Computed values

PBEsol+DMFT predicts that the (100) Mn5Al surface (Cmmm, no. 65) (7.8 Å film) has a maximum dynamically screened moment of a d shell in the paramagnetic state of 3.545 μ_B and a highest instantaneous on-site magnetic moment of the d electrons of 3.697 μ_B. PBEsol+DMFT gives a Pt-for-Ni substitution (Pt_Ni) in NiZrGeAs (P4/nmm, no. 129) (1 in 8) a maximum dynamically screened moment of a d shell in the paramagnetic state of 0.198 μ_B and a highest instantaneous on-site magnetic moment of the d electrons of 0.989 μ_B. PBEsol+DMFT predicts that RhPdGa (I4mm, no. 107) has a maximum dynamically screened moment of a d shell in the paramagnetic state of 0.079 μ_B, a highest instantaneous on-site magnetic moment of the d electrons of 1.199 μ_B and a mass enhancement m*/m of 1.141. PBEsol+DMFT predicts that the (001) Mn5Ga6 surface (Immm, no. 71) (11.8 Å film) has a maximum dynamically screened moment of a d shell in the paramagnetic state of 3.552 μ_B and a highest instantaneous on-site magnetic moment of the d electrons of 3.683 μ_B. PBEsol+DMFT gives TiRuFeAl (F-43m, no. 216) a maximum dynamically screened moment of a d shell in the paramagnetic state of 0.631 μ_B and a highest instantaneous on-site magnetic moment of the d electrons of 1.809 μ_B. PBEsol+DMFT predicts that the (110) elpasolite K2NaCrF6 surface (8.8 Å film) has a maximum dynamically screened moment of a d shell in the paramagnetic state of 2.923 μ_B and a highest instantaneous on-site magnetic moment of the d electrons of 3.008 μ_B. PBEsol+DMFT gives a W-for-Ti substitution (W_Ti) in TiCuAl4 (I4/mmm, no. 139) (1 in 4) a maximum dynamically screened moment of a d shell in the paramagnetic state of 0.395 μ_B and a highest instantaneous on-site magnetic moment of the d electrons of 1.702 μ_B. PBEsol+DMFT predicts that LaZr2CrN4 (P21/m) has a maximum dynamically screened moment of a d shell in the paramagnetic state of 0.689 μ_B and a highest instantaneous on-site magnetic moment of the d electrons of 2.010 μ_B. PBEsol+DMFT gives IrCo2 (P-3m1, no. 164) (remark: not the ground state) a maximum dynamically screened moment of a d shell in the paramagnetic state of 0.889 μ_B and a highest instantaneous on-site magnetic moment of the d electrons of 1.666 μ_B. PBEsol+DMFT predicts that HfZrNbS6 (P312, no. 149) has a maximum dynamically screened moment of a d shell in the paramagnetic state of 0.286 μ_B, a highest instantaneous on-site magnetic moment of the d electrons of 1.669 μ_B and a mass enhancement m*/m of 1.131. PBEsol+DMFT gives a Te-for-Se substitution (Te_Se) in Pd5HgSe (P4/mmm, no. 123) (1 in 4) a maximum dynamically screened moment of a d shell in the paramagnetic state of 0.022 μ_B and a highest instantaneous on-site magnetic moment of the d electrons of 0.675 μ_B. PBEsol+DMFT predicts that Ta2WMn (Fm-3m, no. 225) has a maximum dynamically screened moment of a d shell in the paramagnetic state of 0.324 μ_B and a highest instantaneous on-site magnetic moment of the d electrons of 1.997 μ_B. PBEsol+DMFT gives Ni2Cu4SnSb7 (Pm, no. 6) a maximum dynamically screened moment of a d shell in the paramagnetic state of 0.061 μ_B, a highest instantaneous on-site magnetic moment of the d electrons of 0.957 μ_B and a mass enhancement m*/m of 1.078. PBEsol+DMFT predicts that CaMg6VO8 (P4/mmm, no. 123) has a maximum dynamically screened moment of a d shell in the paramagnetic state of 2.920 μ_B and a highest instantaneous on-site magnetic moment of the d electrons of 2.993 μ_B. PBEsol+DMFT predicts that a neutral Fe vacancy in GdFe2B2 (I4/mmm) (25-atom cell) has a maximum dynamically screened moment of a d shell in the paramagnetic state of 0.530 μ_B and a highest instantaneous on-site magnetic moment of the d electrons of 1.777 μ_B. PBEsol+DMFT gives an In-for-Zn substitution (In_Zn) in Mn3Pd4Zn (I4/mmm, no. 139) (1 in 4) a maximum dynamically screened moment of a d shell in the paramagnetic state of 4.030 μ_B and a highest instantaneous on-site magnetic moment of the d electrons of 4.109 μ_B.